DFT results

Fd-3m diamond containing 5.5×10²¹ cm⁻³ of substitutional B (3.12% of all C sites), periodic neutral impurities, r2SCAN lattice of the undoped host, spin-orbit coupling neglected | r2SCAN (remark: the same calculation in HSE06 missed its lab check) | optical effective mass of the holes 0.567 m_e | unscreened plasma energy 3.67 eV
γ-InSe (R3m) with Zn on 6.25% of the In sites (1.1×10²¹ cm⁻³), bulk layered crystal, periodic array of neutral dopants, site beside 3 Se and 1 In (in its layer's lower half, along z), at the undoped r2SCAN+rVV10 lattice, site symmetry 3m, no spin-orbit coupling | TASK on r2SCAN+rVV10 geometries (remark: the same calculation in HSE06 missed its lab check; another form is close in energy, and other methods may prefer it; the mass is rough, as the band is strongly mixed) | optical effective mass of the holes 0.677 m_e | unscreened plasma energy 1.47 eV